When GaHgBr4 (P-1) (biaxially strained by +3% in the (001) plane) is calculated with HSE06+D3, the lattice constant a is 7.062 Å, the lattice constant b is 7.229 Å, the lattice constant c is 9.831 Å, the density is 4.619 g/cm³, the mean distance to the nearest neighbour is 2.384 Å and the shortest distance from Br to its first shell of neighbours is 2.309 Å.

When CdBe4Te5 (I-4m2) is calculated with mBJ, the computed band gap is 2.47 eV.

We ran r²SCAN on Zr2SrBaO6 (Imm2) ([100] axis strained uniaxially by -1%) and found that its longest distance from O to its first shell of neighbours is 2.115 Å and its mean transverse strain is 0.245 %.

We ran SCAN on IrCu3Al6 (P3m1) and found that its density of states within about 0.2 eV of the Fermi level is 0.175 states/eV per atom.

When Ga2GeN (P63/mmc) (at a pressure of 3 GPa) is calculated with BEEF-vdW, the volume is 14.4 Å³ per atom.

We ran HSE on Hg5Mg2S5Se2 (Cm) and found that its computed smallest direct gap is 0.920 eV and its median energy of the optical transitions is 4.712 eV.

When VLiCs2I6 (P-3m1) (+3% [0001] uniaxial strain, lateral dimensions fixed) is calculated with HSE, the largest spin moment on one atom is 1.994 μB.

When V4O9 (Pnma) ([010] axis strained uniaxially by +1%) is calculated with HISS, the net magnetic moment is 0.15 μB per atom.